Simulation summary

* GaN, Ga-site Cd next to Ga-site Sn, charge +1, spin 1/2, about Cs symmetry, nucleus: Cd with 4 N at 2.13 to 2.25 Å, part of the defect, 2.25 Å from the atom with the most spin: hybrid DFT (HSE06) (remark: the isotropic part lacks core polarization) isotropic ¹¹¹Cd hyperfine coupling a 422 MHz, axial ¹¹¹Cd hyperfine coupling b (A∥ = a + 2b) -51.5 MHz